DFT results

With PET-OMAD-S (machine-learned potential), we obtain for In₃Al₂As₅ (space group Imm2) an arithmetic mean of the Voigt and Reuss shear moduli of 28.04 GPa, a Young's modulus E in the Hill approximation of 72.45 GPa, a ν_VRH of 0.292, an empirically estimated Vickers hardness of 4.235 GPa, an isotropic aggregate VP of 4.390 km/s and an isotropic aggregate VS of 2.381 km/s.

Calculations on In₆As₂SbP₃ (space group Cm) with PET-OMat-S (machine-learned potential) yield an arithmetic mean of the Voigt and Reuss shear moduli of 18.92 GPa, a Young's modulus E in the Hill approximation of 49.81 GPa and a highest phonon frequency at q = 0 for the cell used in the calculation of 317.2 1/cm.

Calculations on Hf₂TiC₃ (space group P3̄m1) with PET-MAD-S 1.6 (machine-learned potential) yield an arithmetic mean of the Voigt and Reuss shear moduli of 176.9 GPa, a Young's modulus E in the Hill approximation of 419.4 GPa, an elastic stiffness constant C11 of 458.8 GPa, an elastic stiffness constant C12 of 107.5 GPa, an elastic stiffness constant C13 of 108.6 GPa and an elastic stiffness constant C33 of 432.4 GPa.

Calculations on FeCo₄ (space group C2/m) with PET-OMat-S (machine-learned potential) yield an arithmetic mean of the Voigt and Reuss shear moduli of 78.40 GPa, a Young's modulus E in the Hill approximation of 204.4 GPa, a ν_VRH of 0.303, an isotropic aggregate VP of 5.628 km/s, an isotropic aggregate VS of 2.990 km/s and a θD from the mean sound velocity of 446.7 K.

Calculations on Sn₂GeSe₆ (space group P3̄1m) with SevenNet-0+D3(BJ) (machine-learned potential) yield an arithmetic mean of the Voigt and Reuss shear moduli of 10.52 GPa, a Young's modulus E in the Hill approximation of 27.28 GPa, an elastic stiffness constant C11 of 85.18 GPa, an elastic stiffness constant C12 of 33.93 GPa, an elastic stiffness constant C13 of 9.32 GPa and an elastic stiffness constant C33 of 12.80 GPa.

Calculations on YScInN₃ (space group Imm2) with PET-MAD-S 1.6 (machine-learned potential) yield an arithmetic mean of the Voigt and Reuss shear moduli of 107.2 GPa, a Young's modulus E in the Hill approximation of 268.8 GPa, a ν_VRH of 0.254, an isotropic aggregate VP of 7.216 km/s, an isotropic aggregate VS of 4.145 km/s and a θD from the mean sound velocity of 584.5 K.

With SevenNet-l3i5 (machine-learned potential), we obtain for Ru₂CoNi₃Al₆ (space group Cmmm) an arithmetic mean of the Voigt and Reuss shear moduli of 56.38 GPa, a Young's modulus E in the Hill approximation of 154.1 GPa, a ν_VRH of 0.367, an isotropic aggregate VP of 6.370 km/s, an isotropic aggregate VS of 2.922 km/s and a θD from the mean sound velocity of 421.8 K.

With PET-MAD-S 1.6+D3(BJ) (machine-learned potential), we obtain for Ga₁₂Te₉Se₂S (space group P31m) an arithmetic mean of the Voigt and Reuss shear moduli of 17.57 GPa, a Young's modulus E in the Hill approximation of 43.52 GPa, a highest phonon frequency at q = 0 for the cell used in the calculation of 298.4 1/cm, a formation energy referenced to the P3m1 phases of Ga₄Te₃Se and Ga₄Te₃S of -0.719 meV/atom and a ν_VRH of 0.238.

With PBE, we obtain for In2SbP (space group P3m1) an arithmetic mean of the Voigt and Reuss shear moduli of 21.82 GPa, a Young's modulus E in the Hill approximation of 56.29 GPa, an elastic stiffness constant C11 of 74.27 GPa, an elastic stiffness constant C12 of 33.28 GPa, an elastic stiffness constant C13 of 23.55 GPa and an elastic stiffness constant C33 of 92.90 GPa.

With PET-MAD-S 1.6 (machine-learned potential), we obtain for YLuN2 (space group P4/mmm) an arithmetic mean of the Voigt and Reuss shear moduli of 135.6 GPa, a Young's modulus E in the Hill approximation of 314.7 GPa, a formation energy referenced to the Fm3̄m phases of YN and LuN of 21.24 meV/atom, a ν_VRH of 0.161, an isotropic aggregate VP of 6.221 km/s and an isotropic aggregate VS of 3.955 km/s.

Calculations on HfTiGe₂Si₂ (space group C2) with PET-MAD-S 1.6 (machine-learned potential) yield an arithmetic mean of the Voigt and Reuss shear moduli of 83.28 GPa and a Young's modulus E in the Hill approximation of 201.6 GPa.

Calculations on BiSb₃Se₂Te₄ (space group Pm) with SevenNet-l3i5+D3(BJ) (machine-learned potential) yield an arithmetic mean of the Voigt and Reuss shear moduli of 16.03 GPa and a Young's modulus E in the Hill approximation of 42.80 GPa.

With PET-OMAD-S+D3(BJ) (machine-learned potential), we obtain for WMoS₂Se₂ (space group Pm) an arithmetic mean of the Voigt and Reuss shear moduli of 49.38 GPa, a Young's modulus E in the Hill approximation of 121.8 GPa and a ν_VRH of 0.233.

Calculations on B₂Al₂AsPSb₂ (space group R3m) with MACE-MPA-0 (machine-learned potential) yield an arithmetic mean of the Voigt and Reuss shear moduli of 38.62 GPa, a Young's modulus E in the Hill approximation of 100.4 GPa, an elastic stiffness constant C11 of 151.0 GPa, an elastic stiffness constant C12 of 65.16 GPa, an elastic stiffness constant C13 of 45.47 GPa and an elastic stiffness constant C33 of 142.6 GPa.

With PBEsol, we obtain for CuAu-ordered Ga₂SbAs (space group P4̄m2) an arithmetic mean of the Voigt and Reuss shear moduli of 35.20 GPa, a Young's modulus E in the Hill approximation of 88.25 GPa, a formation energy referenced to the F4̄3m phases of GaAs and GaSb of 31.09 meV/atom, an isotropic aggregate VP of 4.420 km/s, an isotropic aggregate VS of 2.540 km/s and a θD from the mean sound velocity of 285.1 K.

Calculations on SnSi₂Ge₃ (space group Imm2) with PET-OMat-S+D3(BJ) (machine-learned potential) yield an arithmetic mean of the Voigt and Reuss shear moduli of 42.02 GPa and a Young's modulus E in the Hill approximation of 103.8 GPa.

Calculations on In₃Ga₂As₃Sb₂ (space group R3m) with PET-OMat-S+D3(BJ) (machine-learned potential) yield an arithmetic mean of the Voigt and Reuss shear moduli of 24.25 GPa, a Young's modulus E in the Hill approximation of 62.82 GPa, an elastic stiffness constant C11 of 86.28 GPa, an elastic stiffness constant C12 of 34.26 GPa, an elastic stiffness constant C13 of 29.93 GPa and an elastic stiffness constant C33 of 99.88 GPa.

With PET-OMat-S (machine-learned potential), we obtain for InGaS₃ (space group R3c) an arithmetic mean of the Voigt and Reuss shear moduli of 17.80 GPa, a Young's modulus E in the Hill approximation of 49.06 GPa, an elastic stiffness constant C11 of 117.8 GPa, an elastic stiffness constant C12 of 65.59 GPa, an elastic stiffness constant C13 of 35.72 GPa and an elastic stiffness constant C33 of 103.3 GPa.

With SevenNet-0 (machine-learned potential), we obtain for HfZrTi2Si4 (space group Pm) an arithmetic mean of the Voigt and Reuss shear moduli of 62.25 GPa, a Young's modulus E in the Hill approximation of 162.6 GPa and a ν_VRH of 0.306.

With MEAM (force field), we obtain for Mn2FeNi (space group P4mm) an arithmetic mean of the Voigt and Reuss shear moduli of 48.22 GPa, a Young's modulus E in the Hill approximation of 130.9 GPa, an elastic stiffness constant C11 of 246.4 GPa, an elastic stiffness constant C12 of 82.15 GPa, an elastic stiffness constant C13 of 131.2 GPa and an elastic stiffness constant C33 of 196.7 GPa.

With SevenNet-0 (machine-learned potential), we obtain for AsPNb2O8 (space group Pc) an arithmetic mean of the Voigt and Reuss shear moduli of 15.02 GPa, a Young's modulus E in the Hill approximation of 41.24 GPa, a highest phonon frequency at q = 0 for the cell used in the calculation of 899.3 1/cm, a formation energy referenced to the Pna21 phases of AsNbO₄ and PNbO₄ of 3.312 meV/atom, a ν_VRH of 0.373 and an isotropic aggregate VP of 4.237 km/s.

With PBEsol, we obtain for L12 Pd₃Pt (space group Pm3̄m) an arithmetic mean of the Voigt and Reuss shear moduli of 58.54 GPa, a Young's modulus E in the Hill approximation of 161.7 GPa, an alloy formation energy referenced to the Fm3̄m phases of palladium and platinum of -22.41 meV/atom, a ν_VRH of 0.381, an isotropic aggregate VP of 4.571 km/s and an isotropic aggregate VS of 2.002 km/s.

Calculations on BaSrHf₂O₆ (space group Fm3̄m) with MACE-MPA-0 (machine-learned potential) yield an arithmetic mean of the Voigt and Reuss shear moduli of 98.65 GPa, a Young's modulus E in the Hill approximation of 246.1 GPa, a highest phonon frequency at q = 0 for the cell used in the calculation of 794.1 1/cm, a ν_VRH of 0.247, an isotropic aggregate VP of 6.158 km/s and an isotropic aggregate VS of 3.569 km/s.

With PET-OMat-S (machine-learned potential), we obtain for MgZn₃Si₄N₈ (space group P1) an arithmetic mean of the Voigt and Reuss shear moduli of 114.7 GPa, a Young's modulus E in the Hill approximation of 284.1 GPa, a highest phonon frequency at q = 0 for the cell used in the calculation of 918.5 1/cm, a formation energy referenced to the Pna21 phases of MgSiN₂ and ZnSiN₂ of -2.042 meV/atom, a ν_VRH of 0.238 and an isotropic aggregate VP of 8.772 km/s.

With PET-MAD-S 1.6+D3(BJ) (machine-learned potential), we obtain for In₃AlGa₂N₆ (space group Cm) an arithmetic mean of the Voigt and Reuss shear moduli of 78.61 GPa, a Young's modulus E in the Hill approximation of 204.1 GPa, a highest phonon frequency at q = 0 for the cell used in the calculation of 702.3 1/cm and a formation energy referenced to the Cm phases of InGaN₂ and InAlN₂ of 6.168 meV/atom.

With PBEsol, we obtain for Na₈Se₃S (space group Pm3̄m) an arithmetic mean of the Voigt and Reuss shear moduli of 16.08 GPa, a Young's modulus E in the Hill approximation of 40.20 GPa, a highest phonon frequency at q = 0 for the cell used in the calculation of 234.7 1/cm, a formation energy referenced to the Fm3̄m phases of Na₂S and Na₂Se of 2.957 meV/atom, a ν_VRH of 0.250 and an isotropic aggregate VP of 4.387 km/s.

Calculations on Si₃Ge (space group P4̄m2) with r²SCAN yield an arithmetic mean of the Voigt and Reuss shear moduli of 66.15 GPa, a Young's modulus E in the Hill approximation of 159.7 GPa, an alloy formation energy referenced to the Fd3̄m phases of silicon and germanium of 7.832 meV/atom, a ν_VRH of 0.207, an isotropic aggregate VP of 7.546 km/s and an isotropic aggregate VS of 4.588 km/s.

Calculations on CaCl₂ (space group P3̄m1) with PBE+D3(BJ) yield an arithmetic mean of the Voigt and Reuss shear moduli of 9.33 GPa, a Young's modulus E in the Hill approximation of 23.66 GPa, an elastic stiffness constant C11 of 48.75 GPa, an elastic stiffness constant C12 of 12.67 GPa, an elastic stiffness constant C13 of 8.36 GPa and an elastic stiffness constant C33 of 17.22 GPa.

With GFN1-xTB (tight binding), we obtain for SnSi₅Ge₆ (space group P4̄m2) an arithmetic mean of the Voigt and Reuss shear moduli of 34.71 GPa, a Young's modulus E in the Hill approximation of 90.10 GPa, an elastic stiffness constant C11 of 127.7 GPa, an elastic stiffness constant C12 of 38.66 GPa, an elastic stiffness constant C13 of 57.13 GPa and an elastic stiffness constant C33 of 106.9 GPa.

Calculations on Mg2ClBr3 (space group P2/m) with PBE+D3(BJ) yield an arithmetic mean of the Voigt and Reuss shear moduli of 11.65 GPa, a Young's modulus E in the Hill approximation of 29.17 GPa and a ν_VRH of 0.252.

With PET-OMat-S (machine-learned potential), we obtain for TiPtSi₂ (space group Pmn2₁) an arithmetic mean of the Voigt and Reuss shear moduli of 52.62 GPa and a Young's modulus E in the Hill approximation of 142.3 GPa.

Calculations on YScN₂ (space group P4/mmm) with PBEsol (remark: doubtful) yield an arithmetic mean of the Voigt and Reuss shear moduli of 140.1 GPa, a Young's modulus E in the Hill approximation of 336.0 GPa, an elastic stiffness constant C11 of 370.2 GPa, an elastic stiffness constant C12 of 93.99 GPa, an elastic stiffness constant C13 of 91.28 GPa and an elastic stiffness constant C33 of 381.8 GPa.